Simulation summary

Within SevenNet-l3i5 (machine-learned potential), the (001) surface of TiO2-II (Pbcn) (7.3 Å film) is found to have a surface formation energy of 1.06 J m-2. When TiO2 (rutile, P42/mnm) is measured, the mean surface energy is 2.2 J/m² (anhydrous surface).